First-principles data

Task: estimate the DFT (PBEsol) result for hexagonal tricopper germanide (P6$_3$/mmc).
Answer: calculated E$_{gap}$ 0.00 eV